First-principles data

RPBE on rescaled rev-vdW-DF2 geometries gives Si substituting for one Ir atom at a depth of 2.3 Å in Al/Ir-terminated IrAl(110) (remark: the same calculation in rev-vdW-DF2 missed its lab check on pure metals; metastable, as a structure with a displaced host atom lies lower) a reaction energy ΔE for host + Si(s) → Si-substituted host + Ir(s) of 1.97 eV and a segregation energy relative to the equivalent site 4.4 Å below the surface (negative if this site is favored) of -0.94 eV. LAK ΔSCF on r2SCAN geometries gives an In atom (with a share of the trapped electrons; neighbours O at 2.07 and 2.21 Å; nearest metal Ga at 2.78 Å; 3.59 Å from the defect) at interstitial H (charge -1; as a hydroxyl; nearest metals In at 2.6 Å, Ga at 2.6 Å, Ga at 3.1 Å, In at 3.3 Å and Ga at 3.4 Å) in amorphous InGaZnO4 of low density (5.53 g/cm³) (remark: not checked against measurements; a learned potential made the glass; metals trap two of the electrons, and in HSE06 such forms are almost never as stable as charge +1; without the cell's charged background, about 0.2 eV higher per unit of positive charge) an In 3d chemical shift in binding energy, referenced to the average of all In sites in the defect-free film of 0.03 eV. r2SCAN+rVV10 gives an antiparallel bilayer of boron phosphide on WS2 with its upper layer shifted 7/12 of the cell's long diagonal from AbA Ac stacking (sites lettered from the bottom, anions in capitals, strained to a common lattice, AbA Ba is at 1/3) (remark: not checked against measurements) an energy relative to AbA Ba stacking of -16.55 meV per unit cell, an interlayer separation measured between the facing planes of atoms of 3.439 Å and a dipole potential step (upper vacuum relative to lower vacuum) of 163.2 mV. HISS gives a Ga dangling bond (backed by three As) with added H near the interface of Al2O3 on In0.5Ga0.5As(110) (0.8 Å into In0.5Ga0.5As from interface 2, the lower-side (110) In0.5Ga0.5As–Al2O3 interface) (remark: one site in one model; a lower structure may be missing; not checked against measurements) a binding energy E_b referenced to an isolated H atom, positive for a bound state, with the defect charge unchanged at 0 of 3.13 eV, an E_b vs. free H atom (E_F = E_V of In0.5Ga0.5As, positive when bound) of 1.69 eV, a H binding energy relative to the gas-phase atom (positive when bound, E_F midway between the VBM and CBM of In0.5Ga0.5As) of 2.11 eV and an energy released on binding a free H atom with the Fermi level at the bottom of the In0.5Ga0.5As conduction band of 2.53 eV. HSE gives substitutional silicon on the hafnium site adjacent to hydrogen in an interstitial position in monoclinic hafnia (space group P21/c, monoclinic) (energetically preferred configuration in each charge state) (remark: not checked against measurements) a ΔE_f (q = +1, E_F = E_VBM) at a hydrostatic volume change ΔV/V_0 = -1.5% of 71 meV, a ΔE_f (q = +1, E_F = E_VBM) at a hydrostatic volume change ΔV/V_0 = +1.5% of -101 meV, an E_form(ε_biax = -2%) − E_form(ε_biax = 0), (001) plane, q = +1, E_F = E_V of -325 meV, an E_form(ε_biax = +2%) − E_form(ε_biax = 0), (001) plane, q = +1, E_F = E_V of -4 meV, a change in defect formation energy at -1% strain under uniaxial stress along [100], charge state +1, Fermi level at the VBM of -79 meV and a change in defect formation energy at +1% strain under uniaxial stress along [100], charge state +1, Fermi level at the VBM of 72 meV. PBEsol on HSE06 geometries gives substitutional carbon on the silicon site adjacent to substitutional phosphorus on the silicon site in α-quartz silica (space group P3221, trigonal) (charge 0, spin 1/2, about C1 symmetry, nucleus: P with 4 O at 1.45 to 1.58 Å, part of the defect, 4.01 Å from the atom with the most spin) (remark: this charge is never the stable one) a net unpaired spin inside the atomic Voronoi polyhedron of 0.000 electrons. HSE06 ΔSCF predicts that an O atom (bonded to 2 Si at 1.64 to 1.65 Å with an angle of 141°; 0.4 Å into the Si from the interface) in a stack of SiO2 film on the Si(001) substrate in model 3 (remark: atoms' shifts narrowly missed their lab check; one small model of the interface; includes this model's interface dipole) has an O 1s binding energy shift relative to the average inside the amorphous SiO2 of -1.39 eV. HSE06 + one-dimensional multiphonon theory gives a substitutional platinum impurity adjacent to sodium in an interstitial position in c-silicon (N↑ − N↓ equivalent to 1 μB at q = 0 and 0 μB at q = -1) (remark: the spin is unsure; such values missed their lab check badly, and real capture can be far faster) a direct multiphonon-emission cross section for conduction-band electron capture at 300 K, q = 0 of 1.2e-15 cm², a direct multiphonon-emission cross section for conduction-band electron capture at 150 K, q = 0 of 9.7e-16 cm², a direct multiphonon-emission cross section for conduction-band electron capture at 450 K, q = 0 of 1.3e-15 cm², a C_n (300 K, direct multiphonon capture, defect charge q = 0 before capture) of 2.6e-08 cm³/s and an E_a of the electron capture cross section around 300 K, defect initially in charge state 0 of 0.00 eV. PBEsol on rescaled r2SCAN geometries predicts that a free-standing 1.07 nm thick (0001) film of Ru (space group P63/mmc) (5 atomic layers, with 7.9 F atoms/nm² adsorbed in an ordered layer on the top face) (remark: this method missed its lab check on elements' work functions) has a work function Φ averaged over both faces of 5.68 eV. ωB97M-V//ωB97X-D3(BJ) predicts that the gas-phase dissociative ionization e⁻ + Ir(allyl)(CO)2 → Ir(allyl)(CO)⁺ + CO + 2 e⁻ (remark: not checked against measurements; far from the other functionals) has a thermochemical onset at 0 K of 9.72 eV. r2SCAN with half a core hole predicts that an O atom (neighbours Ga at 1.84 Å (which has 4 O), Ga at 1.92 Å (4 O), Zn at 2.03 Å (4 O); 2.14 Å from the defect) at an O vacancy (charge 0; the missing O was bonded to 1 In, 2 Ga and 1 Zn; nearest metals Ga at 1.6 Å, In at 1.7 Å, Ga at 2.1 Å, Zn at 2.5 Å and Zn at 3.6 Å) in amorphous In-Ga-Zn oxide (In:Ga:Zn = 1:2:1) (1 eV broadening, energy scale calibrated to ZnO's measured peak) (remark: not checked against measurements; a learned potential made the glass) has an O K-edge absorption cross section at the 1st of 3 peaks of 0.82 Mb, an O K-edge absorption cross section at the 2nd of 3 peaks of 0.92 Mb and a σ_abs at the 3rd of 3 O K-edge peaks of 0.65 Mb. HSE06 on r2SCAN+rVV10 geometries predicts that Sm-doped tetragonal (P42/nmc) ZrO2 with Sm on 18.8% of cation sites and compensating vacancies on 4.69% of O sites (fully relaxed Zr26Sm6O61 supercell, one special quasi-random structure) (remark: not checked against measurements; the tetragonal cell is distorted, and is tetragonal only on average; nearer to cubic than to tetragonal; 4f levels left out) has a theoretical band gap E_g (counting any defect levels) of 5.38 eV. PBE0-D3(BJ) on r2SCAN+rVV10 geometries gives the reaction Si-CH3 + HF → Si-F + CH4 of one molecule with one Si-CH3 bond in a-SiC:H with 42 at.% H (modeled as Si40C44H60) (single typical site: bond length 1.88 Å, Si under attack with 1 H and 3 C neighbors, departing C with 3 H and 1 Si neighbors at 109°, 111° and 115° to the bond) (remark: barely checked against measurements; the glass is a bond-switching model; probably about 0.2 eV too low, to judge by coupled cluster on molecules) a relative TS energy ΔE_TS (w.r.t. the gas-phase reactant and guest-free glass) of 1.66 eV and an activation energy E_a from the lowest-energy pre-reaction state at the bond of 1.43 eV. RPBE on r2SCAN geometries gives vacancy-mediated migration of molybdenum in copper (Cu) (space group Fm-3m, cubic) (substitutional on the Cu site, paired with V_Cu) a μ(Mo) at the transition state of 1.26 μ_B. HSE06//r2SCAN+rVV10 gives the reaction OH(surface) + HF(g) → F(surface) + H2O(g) on hydroxylated (010) face of beta-Ga2O3, originally bearing 5.8 terminal and 5.8 bridging OH per square nanometer, of which 11.6 per square nanometer are replaced by fluorine (surface unit cell of 1.37 nm²) (remark: not checked against measurements; a rebuilt layer, which a real surface needn't reach) an average reaction energy from zero to this coverage of -0.15 eV and a ΔE_r averaged over the coverage interval starting at 8.7 nm⁻² and ending at this coverage of 0.24 eV. LDA on PBEsol geometries gives Al randomly substituted for Ti in titanium nitride (TiN) (space group Fm-3m, cubic) (c = 12.0/100 per lattice site, or 24% relative to Ti sites only) an electronic density of states at the Fermi energy, N(E_F) of 0.32 states/(eV atom). r2SCAN-D4//rev-vdW-DF2 gives the sublimation 1/2 Ta2(NEt2)4Cl6(s) → TaC8Cl3H20N2(g) (P-1 phase, molecular solid, 2 formula units in each primitive cell) (remark: the same calculation in rev-vdW-DF2 missed its lab check on differences between like compounds) a static sublimation energy without vibrational contributions of 112.7 kJ mol⁻¹ and a ΔH_sub(298 K) estimated as ΔE_static − 2RT of 107.8 kJ mol⁻¹. HSE06+rVV10 on r2SCAN+rVV10 geometries gives one Pt atom adsorbed on free-standing monolayer h-BN with a six-atom (one-ring) hole whose 6 rim atoms are each capped by one H (adatom binding site, substrate supercell of 72 atoms) a highest occupied molecular orbital (HOMO) energy with respect to the vacuum on the atom's side of the sheet of -5.84 eV and a LUMO energy referenced to vacuum at the atom-bearing face of -2.95 eV. r2SCAN+rVV10 predicts that H2O on a (2×1)-O overlayer at threefold hollows on Mo(110), θ_O = 1/2 ML (molecular adsorbate, areal density 0.89 nm⁻²) has a minimum O-Mo distance between adsorbate O and surface Mo of 2.32 Å and a largest change in O-H bond length on adsorption of 0.012 Å. r²SCAN gives an O atom (bonded to 1 In, 1 Ga and 1 Zn; 3.10 Å from the defect) at an O vacancy (charge +2; the missing O was bonded to 1 Ga and 2 Zn; nearest metals Zn at 1.9 Å, Zn at 2.1 Å, Ga at 2.6 Å, Ga at 3.1 Å and Zn at 3.2 Å) in a-In–Ga–Zn–O with cation ratio In:Ga:Zn = 1:1:2 (remark: such values missed their lab check; a learned potential made the glass) a ¹⁷O NMR quadrupolar coupling parameter C_Q of 4.48 MHz and a quadrupolar asymmetry parameter η_Q of 0.74. scalar-relativistic r2SCAN gives an isolated neutral Mn–Fe atom pair (lowest-energy state found, separate α and β spatial orbitals) a total spin squared ⟨S²⟩ at an interatomic distance of 1.1 Å of 3.76, a total spin squared ⟨S²⟩ at an interatomic distance of 1.2 Å of 3.77, a total spin squared ⟨S²⟩ at an interatomic distance of 1.3 Å of 3.77, a total spin squared ⟨S²⟩ at an interatomic distance of 1.4 Å of 3.82, a total spin squared ⟨S²⟩ at an interatomic distance of 1.5 Å of 3.83 and a total spin squared ⟨S²⟩ at an interatomic distance of 1.6 Å of 4.92. r2SCAN+rVV10 on rescaled rev-vdW-DF2 geometries gives a single substitutional Hf impurity in the surface plane of Rh(111) (remark: the same calculation in rev-vdW-DF2 missed its lab check on pure metals; the slab may have a lower magnetic state) a reaction energy ΔE for host + Hf(s) → Hf-substituted host + Rh(s) of -2.78 eV and a segregation energy relative to the equivalent site 4.3 Å below the surface (negative if this site is favored) of -0.20 eV. scalar-relativistic MP2 predicts that an isolated neutral H–Na atom pair (most stable electronic state found, E = 0 for the dissociated atoms) (remark: not checked against measurements) has a V(r = 0.05 Å) of 2338.4 eV, a V(r = 0.07 Å) of 1510.4 eV, a V(r = 0.1 Å) of 919.7 eV, a V(r = 0.125 Å) of 656.7 eV, a V(r = 0.15 Å) of 487.8 eV and a V(r = 0.2 Å) of 289.0 eV. r2SCAN with HSE06 band edges gives substitutional magnesium on the silicon site in β-silicon nitride (remark: such peaks were too low in GaN) an emission peak energy for radiative electron capture in charge state -1 of 3.37 eV.